Calculated properties

crystal, symmetry, functional, result
Ba₂Pd₄Sn₃As, No. 115, r²SCAN, Sn 5p electron count per atom (filled states) 2.9; centre of gravity of the occupied Sn 5p states with respect to the Fermi energy -2.61 eV; As 4s electron count per atom (filled states) 1.8; centre of gravity of the occupied As 4s states with respect to the Fermi energy -10.85 eV; As 4p electron count per atom (filled states) 3.8; centre of gravity of the occupied As 4p states with respect to the Fermi energy -2.96 eV
Ca11Bi10, I4/mmm, r2SCAN+rVV10, Bi 6s electron count per atom (filled states) 1.8; centre of gravity of the occupied Bi 6s states with respect to the Fermi energy -10.64 eV; Bi 6p electron count per atom (filled states) 4.4; centre of gravity of the occupied Bi 6p states with respect to the Fermi energy -2.13 eV
Ca₃BiSb, No. 59, r2SCAN+rVV10, Sb 5p electron count per atom (filled states) 5.0; DOS-weighted average of E − E_VBM over occupied Sb 5p states -1.72 eV
Sm3Os2O10, P-1, r²SCAN, Sm 5d electron count per atom (filled states) 1.1; centre of gravity of the occupied Sm 5d states with respect to the Fermi energy -4.19 eV; Os 5d electron count per atom (filled states) 5.2; centre of gravity of the occupied Os 5d states with respect to the Fermi energy -5.56 eV; O 2p electron count per atom (filled states) 4.8; centre of gravity of the occupied O 2p states with respect to the Fermi energy -3.76 eV
Mn₃Fe₄, No. 139, r²SCAN, Mn 3d electron count per atom (filled states) 5.7; centre of gravity of the occupied Mn 3d states with respect to the Fermi energy -2.68 eV; Fe 3d electron count per atom (filled states) 6.8; centre of gravity of the occupied Fe 3d states with respect to the Fermi energy -2.46 eV
NiU₂O₆, No. 150, r2SCAN+U, Ni 3d electron count per atom (filled states) 8.2; DOS-weighted average of E − E_VBM over occupied Ni 3d states -3.17 eV; U 6d electron count per atom (filled states) 1.5; DOS-weighted average of E − E_VBM over occupied U 6d states -4.11 eV; U 5f electron count per atom (filled states) 2.5; DOS-weighted average of E − E_VBM over occupied U 5f states -1.55 eV
K2NaBP2, C2/m, r2SCAN+rVV10, K 3p electron count per atom (filled states) 6.0; DOS-weighted average of E − E_VBM over occupied K 3p states -14.23 eV; B 2p electron count per atom (filled states) 2.5; P 3p electron count per atom (filled states) 4.2; DOS-weighted average of E − E_VBM over occupied P 3p states -1.83 eV
C8H14N4O4S2Zn, C2/c, r2SCAN+rVV10, N 2p electron count per atom (filled states) 3.8; DOS-weighted average of E − E_VBM over occupied N 2p states -5.47 eV; H 1s electron count per atom (filled states) 0.6; DOS-weighted average of E − E_VBM over occupied H 1s states -6.16 eV; S 3p electron count per atom (filled states) 4.5; DOS-weighted average of E − E_VBM over occupied S 3p states -1.59 eV
C₁₂H₂₈N₂O₄Pd, No. 2, r2SCAN+rVV10, C 2p electron count per atom (filled states) 2.9; DOS-weighted average of E − E_VBM over occupied C 2p states -4.87 eV; O 2p electron count per atom (filled states) 4.7; DOS-weighted average of E − E_VBM over occupied O 2p states -3.38 eV
C₂₂H₂₂O₄, No. 2, r2SCAN+rVV10, C 2p electron count per atom (filled states) 2.8; DOS-weighted average of E − E_VBM over occupied C 2p states -4.62 eV; H 1s electron count per atom (filled states) 0.7; DOS-weighted average of E − E_VBM over occupied H 1s states -5.32 eV; O 2p electron count per atom (filled states) 4.4; DOS-weighted average of E − E_VBM over occupied O 2p states -3.97 eV
LuNiF₆, No. 12, r2SCAN+U, F 2p electron count per atom (filled states) 5.6; DOS-weighted average of E − E_VBM over occupied F 2p states -2.83 eV
Ba₈Cu₃In₄N₅, No. 71, r2SCAN+rVV10, Ba 5p electron count per atom (filled states) 5.9; centre of gravity of the occupied Ba 5p states with respect to the Fermi energy -13.50 eV; Cu 3d electron count per atom (filled states) 9.5; centre of gravity of the occupied Cu 3d states with respect to the Fermi energy -3.32 eV; In 5s electron count per atom (filled states) 1.4; centre of gravity of the occupied In 5s states with respect to the Fermi energy -4.94 eV
Li₂PaWO₆, No. 2, r²SCAN, Pa 6d electron count per atom (filled states) 1.6; centre of gravity of the occupied Pa 6d states with respect to the Fermi energy -6.37 eV; Pa 5f electron count per atom (filled states) 1.5; centre of gravity of the occupied Pa 5f states with respect to the Fermi energy -4.74 eV; W 5d electron count per atom (filled states) 3.3; centre of gravity of the occupied W 5d states with respect to the Fermi energy -6.21 eV
Y₃NTe₃, No. 62, r2SCAN+rVV10, Y 4d electron count per atom (filled states) 1.7; DOS-weighted average of E − E_VBM over occupied Y 4d states -2.66 eV; N 2p electron count per atom (filled states) 4.1; DOS-weighted average of E − E_VBM over occupied N 2p states -2.33 eV; Te 5s electron count per atom (filled states) 1.7; DOS-weighted average of E − E_VBM over occupied Te 5s states -10.69 eV
Mg6ZnVO8, P4/mmm, r2SCAN+U, Zn 3d electron count per atom (filled states) 9.9; DOS-weighted average of E − E_VBM over occupied Zn 3d states -7.24 eV; V 3d electron count per atom (filled states) 3.6; DOS-weighted average of E − E_VBM over occupied V 3d states -1.23 eV; O 2p electron count per atom (filled states) 5.5; DOS-weighted average of E − E_VBM over occupied O 2p states -5.15 eV
Ti₆Ni₅Ir, No. 12, r²SCAN, Ti 3d electron count per atom (filled states) 2.9; centre of gravity of the occupied Ti 3d states with respect to the Fermi energy -2.31 eV; Ni 3d electron count per atom (filled states) 8.8; centre of gravity of the occupied Ni 3d states with respect to the Fermi energy -2.51 eV; Ir 5d electron count per atom (filled states) 8.0; centre of gravity of the occupied Ir 5d states with respect to the Fermi energy -3.88 eV
BaSi₂O₅, No. 62, r²SCAN, Ba 5p electron count per atom (filled states) 5.9; DOS-weighted average of E − E_VBM over occupied Ba 5p states -9.83 eV; Si 3p electron count per atom (filled states) 0.9; DOS-weighted average of E − E_VBM over occupied Si 3p states -4.47 eV; O 2p electron count per atom (filled states) 5.2; DOS-weighted average of E − E_VBM over occupied O 2p states -2.46 eV
CuInW₂O₈, No. 15, r²SCAN, W 5d electron count per atom (filled states) 3.1; DOS-weighted average of E − E_VBM over occupied W 5d states -6.60 eV; O 2p electron count per atom (filled states) 4.9; DOS-weighted average of E − E_VBM over occupied O 2p states -5.18 eV
WO2F2, Pmc21, r2SCAN+rVV10, W 5d electron count per atom (filled states) 2.9; DOS-weighted average of E − E_VBM over occupied W 5d states -4.56 eV; O 2p electron count per atom (filled states) 4.8; DOS-weighted average of E − E_VBM over occupied O 2p states -2.65 eV; F 2p electron count per atom (filled states) 5.4; DOS-weighted average of E − E_VBM over occupied F 2p states -3.20 eV
YAuS2, C2/c, r2SCAN+rVV10, Y 4d electron count per atom (filled states) 1.7; Au 5d electron count per atom (filled states) 9.5; DOS-weighted average of E − E_VBM over occupied Au 5d states -2.65 eV; S 3p electron count per atom (filled states) 4.8; DOS-weighted average of E − E_VBM over occupied S 3p states -2.56 eV
SrCr2SnO6, R3, r2SCAN+U, O 2p electron count per atom (filled states) 5.1; DOS-weighted average of E − E_VBM over occupied O 2p states -3.20 eV
IrGe₂, No. 58, r²SCAN, Ir 5d electron count per atom (filled states) 8.0; centre of gravity of the occupied Ir 5d states with respect to the Fermi energy -3.03 eV; Ge 4s electron count per atom (filled states) 1.5; centre of gravity of the occupied Ge 4s states with respect to the Fermi energy -8.44 eV; Ge 4p electron count per atom (filled states) 2.5; centre of gravity of the occupied Ge 4p states with respect to the Fermi energy -3.61 eV
Sn₂GeF₈, No. 12, r2SCAN+rVV10, Ge 4p electron count per atom (filled states) 0.7; DOS-weighted average of E − E_VBM over occupied Ge 4p states -6.16 eV; F 2p electron count per atom (filled states) 5.6; DOS-weighted average of E − E_VBM over occupied F 2p states -4.07 eV
CoNi₂Ir, No. 10, r²SCAN, Co 3d electron count per atom (filled states) 7.7; centre of gravity of the occupied Co 3d states with respect to the Fermi energy -2.80 eV; Ni 3d electron count per atom (filled states) 8.8; centre of gravity of the occupied Ni 3d states with respect to the Fermi energy -2.26 eV; Ir 5d electron count per atom (filled states) 8.0; centre of gravity of the occupied Ir 5d states with respect to the Fermi energy -3.76 eV